3C-CSi, substitutional Mn on the Si site, 1 of 16 replaced by DFT (PBEsol) -> substitution energy E_sub 3.17 eV
C6Hf3NbTa2 (P-1, #2), substitutional B on the C site (next to 3 Hf, 2 Nb and 1 Ta), 1 of 12 replaced by HSE06 hybrid DFT -> substitution energy E_sub 0.50 eV
AlCuIn4Se8 (P-42m, #111), substitutional S on the Se site (next to 1 Cu and 2 In), 1 of 16 replaced by MACE-MPA-0+D3(BJ) (machine-learned potential) -> substitution energy E_sub -0.16 eV
Mg3RuZn8 (P3m1, #156), substitutional Sn on the Mg site (next to 1 Mg, 3 Ru and 12 Zn), 1 of 9 replaced by DFT (PBEsol) -> substitution energy E_sub 0.94 eV
S2Se6Sn3Ti (P3m1, #156), substitutional Sc on the Ti site, 1 of 4 replaced by r2SCAN+D3(BJ) (remark: doubtful) -> substitution energy E_sub -0.93 eV
Co4MnPd (P2/m, #10), substitutional Au on the Pd site, 1 of 6 replaced by DFT (PBEsol) -> substitution energy E_sub 0.40 eV
Sc3RhAl3Si2 (P-62m), Zn substituting for Al, 1 in 9 by HSE06 hybrid DFT -> substitution energy E_sub 0.31 eV
Hf3RhCu2Al3 (P31m), Ag substituting for Rh, 1 in 6 by HSE06 hybrid DFT -> substitution energy E_sub 2.44 eV
ordered InP0.5Sb0.5 (Pm, #6), substitutional Pb on the In site (site 4 of 6), 1 of 12 replaced by mBEEF (remark: doubtful: it includes the strain energy of another functional's geometry) -> substitution energy E_sub 1.12 eV
Au2Sb (P63/mmc), Sn substituting for Sb, 1 in 8 by PET-OMAD-S (machine-learned potential) -> substitution energy E_sub -0.37 eV
hexagonal delafossite CuO2Y, substitutional In on the Cu site, 1 of 8 replaced by DFT (PBEsol) -> substitution energy E_sub 0.47 eV
Si3U (Pm-3m, #221), substitutional Zr on the U site, 1 of 8 replaced by r2SCAN+SOC (remark: doubtful: it includes the strain energy of another functional's geometry) -> substitution energy E_sub 0.77 eV
zinc-blende Si0.5Ge0.5 (F-43m, #216), substitutional S on the Ge site, 1 of 27 replaced by MACE-MPA-0 (machine-learned potential) -> substitution energy E_sub 0.70 eV
eta2-AlCu, substitutional Sn on the Cu site (site 3 of 3), 1 of 15 replaced by r2SCAN+SOC (remark: doubtful: it includes the strain energy of another functional's geometry) -> substitution energy E_sub 2.81 eV
IrMo3 (Pm-3n, #223), substitutional Bi on the Mo site, 1 of 24 replaced by r2SCAN meta-GGA -> substitution energy E_sub 2.61 eV
Hf2Ni2Pd2Sb4Ti (P1, #1), substitutional Ag on the Ni site (site 1 of 2), 1 of 6 replaced by r2SCAN meta-GGA -> substitution energy E_sub 1.52 eV
ordered PbSe0.4Te0.6 (C2/m, #12), substitutional In on the Pb site (next to 6 Se), 1 of 15 replaced by MACE-MPA-0 (machine-learned potential) -> substitution energy E_sub 0.44 eV
CuPS (Pnma, #62), substitutional Te on the P site, 1 of 8 replaced by r2SCAN meta-GGA -> substitution energy E_sub 1.54 eV
rhombohedral BaO3Ti, substitutional Pb on the Ti site, 1 of 7 replaced by WC (remark: doubtful: it includes the strain energy of another functional's geometry) -> substitution energy E_sub 8.05 eV
CrFeTa2 (Fm-3m, #225), substitutional Cu on the Fe site, 1 of 8 replaced by r2SCAN meta-GGA -> substitution energy E_sub 0.76 eV
In2Pt3 (P63/mmc, #194), substitutional Sb on the In site (site 3 of 3), 1 of 16 replaced by r2SCAN meta-GGA -> substitution energy E_sub 0.69 eV
Pd5Sc4Y (P4/mmm, #123), substitutional Pt on the Pd site (site 2 of 3), 1 of 20 replaced by DFT (PBEsol) -> substitution energy E_sub -0.70 eV
Ag3Cu (P-6m2, #187), substitutional Pt on the Cu site, 1 of 9 replaced by SCAN+rVV10 (remark: doubtful: it includes the strain energy of another functional's geometry) -> substitution energy E_sub -0.71 eV
CuHf2LaN4 (Cmcm, #63), substitutional S on the N site (next to 4 Hf), 1 of 16 replaced by r2SCAN meta-GGA (remark: doubtful: two programs disagree under PBEsol) -> substitution energy E_sub 0.31 eV